OH-terminated a-SiO2, 4.1 OH/nm², etch step (*O)2Si(OH)2 + HF(g) → (*O)2SiF(OH) + H2O(g) (HF replacing OH), at a site where one Si atom starts bonded to O at 1.60, O at 1.63, O at 1.64, O at 1.64 Å, 1.45 nm² cell by r2SCAN+rVV10 (remark: this method missed its lab check on barriers; one patch of a glass that a learned potential made; one site of one small amorphous model; the surface is metastable, as it has a lower form) → activation barrier (from the adsorbed state) 0.99 eV